Calculated properties

Task: estimate the HSE06 ΔSCF on r2SCAN+rVV10 geometries result for a surface Si atom (bonded to 3 O, and to N of the adsorbate; 1.0 Å below the adsorbate-free surface's top heavy atom) beside reacted NH (turned into H2NO (with OH from the slab, on Si)) on α-quartz SiO2(0001) with 9.7 geminal silanols per nm² (coverage 0.70 per nm²) (remark: its lab check passed, but had no case like this; other products may be lower).
Answer: BE(Si 2p3/2) relative to E_vac of the surface prior to adsorption (single-line experimental calibration) 108.41 eV and ΔBE(Si 2p3/2) vs. the substrate peak -0.33 eV

Q: What does r2SCAN ΔSCF on r2SCAN+rVV10 geometries give for a surface Si atom (bonded to H and 2 Si, and to S of the adsorbate; 0.1 Å above the adsorbate-free surface's top heavy atom; one of 2 alike) beside adsorbed atomic S on Si(100)-(2×1) with the dangling bond of every dimer atom saturated by one H (adsorbate coverage of 0.85 per nm²) (remark: its lab check passed, but had no case like this; a bond of the surface opens)?
A: The BE(Si 2p3/2) relative to E_vac of the surface prior to adsorption (single-line experimental calibration) is 104.72 eV, the ΔBE(Si 2p3/2) vs. the substrate peak is 0.87 eV, the initial-state contribution to the substrate-referenced silicon 2p3/2 binding-energy shift is 0.42 eV and the final-state relaxation term in BE(Si 2p3/2) − BE(substrate Si 2p3/2) is 0.45 eV.

Task: estimate the HSE06 ΔSCF on r2SCAN+rVV10 geometries result for a surface Si atom (bonded to 3 N, and to C of the adsorbate; 1.3 Å below the adsorbate-free surface's top heavy atom) beside reacted InMe3 (split into C2H6In (on N) and CH3 (on Si)) on NH2/NH-terminated a-Si3N4 (4.3 NH2 nm⁻², 4.3 NH nm⁻²) (adsorbate coverage of 0.86 per nm²) (remark: its lab check passed, but had no case like this; one small patch, and a learned potential made the glass; the surface is metastable, as it has a lower form; other products may be lower).
Answer: BE(Si 2p3/2) relative to E_vac of the surface prior to adsorption (single-line experimental calibration) 105.28 eV and ΔBE(Si 2p3/2) vs. the substrate peak 0.01 eV

Q: What does r2SCAN ΔSCF on r2SCAN+rVV10 geometries give for a surface Si atom (bonded to 4 Ni and Si, and to F of the adsorbate; 0.1 Å above the adsorbate-free surface's top heavy atom) beside reacted CF3 (split into CF2 (on Si) and F (on Si)) on bare NiSi(010), in the setting Pnma, whose b is the shortest axis (coverage 0.89 per nm²) (remark: its lab check passed, but had no case like this; the thin slab distorts; the surface is metastable, as it has a lower form; other products may be lower)?
A: The Si 2p3/2 core-level binding energy (CLBE, Fermi-level reference, aligned to one measured peak) is 99.97 eV, the ΔBE(Si 2p3/2) vs. the substrate peak is 0.40 eV, the initial-state contribution to the substrate-referenced silicon 2p3/2 binding-energy shift is 0.13 eV and the final-state relaxation term in BE(Si 2p3/2) − BE(substrate Si 2p3/2) is 0.27 eV.